Computed values

According to a dielectric-dependent hybrid + spin-orbit coupling, the junction between BaTiO3 and K0.5Na0.5NbO3 (substrate: PbTi0.5Ge0.5O3(001)) (remark: this method failed a lab check: barrier for electrons) has an Ec(K0.5Na0.5NbO3) - Ec(BaTiO3) of -0.424 eV.
At the a dielectric-dependent hybrid + spin-orbit coupling level, the junction between LaAl0.5Lu0.5O3 and KTa0.75Nb0.25O3 (substrate: KTa0.75Nb0.25O3(001)) (remark: this method failed a lab check: barrier for electrons) shows an Ec(KTa0.75Nb0.25O3) - Ec(LaAl0.5Lu0.5O3) of -3.198 eV.
At the a dielectric-dependent hybrid + spin-orbit coupling level, the junction between KNbO3 and LaSc0.75Lu0.25O3 (substrate: KNbO3(001)) (remark: this method failed a lab check: barrier for electrons) shows an Ec(LaSc0.75Lu0.25O3) - Ec(KNbO3) of 3.381 eV.
At the a dielectric-dependent hybrid + spin-orbit coupling level, the junction between LaSc0.5In0.5O3 and BaSnO3 (substrate: BaSnO3(001)) (remark: this method failed a lab check: barrier for electrons) shows an Ec(BaSnO3) - Ec(LaSc0.5In0.5O3) of -3.754 eV.
At the a dielectric-dependent hybrid + spin-orbit coupling level, the junction between β-Al0.5In0.25Ga1.25O3 and β-(Al0.25Ga0.75)2O3 (substrate: β-Al0.5In0.25Ga1.25O3(−201)) shows an Ec(β-(Al0.25Ga0.75)2O3) - Ec(β-Al0.5In0.25Ga1.25O3) of 0.030 eV, a computed band gap Eg of β-Al0.5In0.25Ga1.25O3 of 5.127 eV and a computed band gap Eg of β-(Al0.25Ga0.75)2O3 of 5.304 eV.
At the HSE06 + spin-orbit coupling level, Al0.375Ga0.625As/Al0.6875Ga0.3125As on GaP0.6875Sb0.3125(110) shows an Ec(Al0.6875Ga0.3125As) - Ec(Al0.375Ga0.625As) of -0.052 eV, an Ev(Al0.375Ga0.625As) - Ev(Al0.6875Ga0.3125As) of 0.174 eV, a computed band gap Eg of Al0.375Ga0.625As of 1.818 eV and a computed band gap Eg of Al0.6875Ga0.3125As of 1.940 eV.
At the a dielectric-dependent hybrid + spin-orbit coupling level, the junction between KTa0.75Nb0.25O3 and PbTiO3 (substrate: KTa0.75Nb0.25O3(001)) (remark: this method failed a lab check: barrier for electrons) shows an Ec(PbTiO3) - Ec(KTa0.75Nb0.25O3) of 0.046 eV.
According to a dielectric-dependent hybrid + spin-orbit coupling, β-In0.5Ga1.5O3/β-AlIn0.5Ga0.5O3 on β-In0.5Ga1.5O3(001) has an Ec(β-AlIn0.5Ga0.5O3) - Ec(β-In0.5Ga1.5O3) of 0.373 eV, a computed band gap Eg of β-In0.5Ga1.5O3 of 4.404 eV and a computed band gap Eg of β-AlIn0.5Ga0.5O3 of 4.989 eV.